First-principles data

Formula	Symmetry	System	Functional	Result
ordered Ge$_{0.1}$Si$_{0.9}$	R3m, No. 160	uniaxially strained by +0.8% along [0001]	DFT (PBEsol)	lattice constant a 3.854 Å; lattice constant c 47.60 Å; density 2.648 g/cm³; mean distance to the nearest neighbour 2.362 Å; shortest distance from Ge to its first shell of neighbours 2.378 Å; longest distance from Ge to its first shell of neighbours 2.411 Å
RhCo	R-3m	-	DFT (PBEsol)	lattice constant a 2.605 Å; lattice constant c 12.49 Å; density 10.99 g/cm³; mean distance to the nearest neighbour 2.567 Å